Simulation summary

r2SCAN on HSE06 geometries run on β-Ga2O3, nearest-neighbor S_O–Li_Ga pair, charge -1, spin 1/2, on the Ga site with 4 O at a mean 1.84 Å and the O site with 3 Ga at a mean 1.91 Å, about Cs symmetry, nucleus: Ga with 4 O at 1.79 to 1.88 Å, 3.36 Å from the atom with the most spin, mean of 2 alike (remark: this charge is never the stable one; the isotropic part lacks core polarization; in a test radical the isotropic part was over 25% off the all-electron value) finished: ⁶⁹Ga isotropic hyperfine coupling = -13.4 MHz, axial hyperfine coupling constant b of ⁶⁹Ga (with A∥ = a + 2b) = 0.39 MHz
PBEsol on HSE06 geometries run on hexagonal GaN, point defect Ru_Ga, charge 0, spin 1/2, about Cs symmetry, nucleus: Ga with 4 N at 1.94 to 1.95 Å, 3.24 Å from the atom with the most spin, mean of 2 alike (remark: the isotropic part lacks core polarization) finished: ⁶⁹Ga isotropic hyperfine coupling = 76.0 MHz, axial hyperfine coupling constant b of ⁶⁹Ga (with A∥ = a + 2b) = 2.19 MHz
DD-PBE0 on HSE06 geometries run on zinc-blende GaP (F-43m), Nb on Ga's site, charge +1, spin 1/2, about D2d symmetry, nucleus: Ga with 4 P at 2.35 to 2.41 Å, 3.88 Å from the atom with the most spin, mean of 4 alike (remark: the isotropic part lacks core polarization) finished: ⁶⁹Ga isotropic hyperfine coupling = 4.15 MHz, axial hyperfine coupling constant b of ⁶⁹Ga (with A∥ = a + 2b) = -0.75 MHz
r2SCAN on HSE06 geometries run on α-Al2O3 (R-3c), nearest-neighbor Ga_Al–C_O pair, charge +3, spin 1/2, about C1 symmetry, nucleus: Ga with 5 O at 1.91 to 2.05 Å and 1 C at 2.12 Å, part of the defect, 2.12 Å from the atom with the most spin (remark: the isotropic part lacks core polarization; in a test radical the isotropic part was over 25% off the all-electron value) finished: ⁶⁹Ga isotropic hyperfine coupling = 78.4 MHz, axial hyperfine coupling constant b of ⁶⁹Ga (with A∥ = a + 2b) = 18.0 MHz
r2SCAN on HSE06 geometries run on cubic GaAs, nearest-neighbor Ga_As–B_Ga pair, charge +1, spin 1/2, about Cs symmetry, nucleus: Ga with 4 As at 2.45 to 2.48 Å, 6.08 Å from the atom with the most spin, mean of 2 alike (remark: probably depends on the cell's size; the isotropic part lacks core polarization; in a test radical the isotropic part was over 25% off the all-electron value) finished: ⁶⁹Ga isotropic hyperfine coupling = 18.4 MHz, axial hyperfine coupling constant b of ⁶⁹Ga (with A∥ = a + 2b) = 5.00 MHz